{"compound": "α-cristobalite SiO₂(101) surface with 4.9 single silanol groups per nm²", "system": "gain peak (mostly the O-H stretch of weakly hydrogen-bonded OH bonded to Si) in the infrared difference spectrum (after less before, reacting groups only, field normal to the surface, 20 cm-1 line width) of the step O-Ru(C5H5)* + HCOOH → O-Ru(O2CH)* + CpH (earlier: RuCp2 binds at O-H and loses Cp as CpH), 1.6 nm² cell", "method": "r2SCAN+rVV10", "remark": "such values missed their lab check in r2SCAN+rVV10; the product may have lower forms", "ω_harm [cm⁻¹]": 3737}
{"compound": "bare Si(001) slab with the (2×1) reconstruction", "system": "band of the antisymmetric B-H stretch of BH2 bonded to Si and Sn (one mode per cell) at the reacting site after the step BH3(g) → BH2* + H* (at the two atoms of one dimer (bare Si and bare Sn)), 2.4 nm² cell", "method": "rev-vdW-DF2", "remark": "the product may have lower forms", "ω_harm [cm⁻¹]": 2529}